| Formula | Space group | Theory | C_abs/V of a small sphere in water (400–700 nm) [μm²/μm³] | C_abs/V of a small sphere in water (700–1350 nm) [μm²/μm³] |
|---|---|---|---|---|
| Hf1 Zr8 | P6/mmm, #191 | r²SCAN | 11 | 4.5 |
| Ge1 Ni6 Sb1 | Pmm2, #25 | r²SCAN | 24 | 5.6 |
| Y2Pd3ZnSn4 | P-4m2 | r²SCAN | 17 | 7.4 |
| PdPt4 | Immm | r²SCAN | 11 | 2.0 |
| Ge1 Na1 O5 Te1 | C2/c, #15 | r²SCAN | 0.63 | 14 |
| Ru5 V3 | Pbam, #55 | r²SCAN | 5.4 | 2.0 |
| Cu1 Pr1 Si1 | P6₃/mmc, #194 | r²SCAN | 19 | 6.7 |
| Al3 Mg1 Pd3 | R3̄m, #166 | r²SCAN | 34 | 2.6 |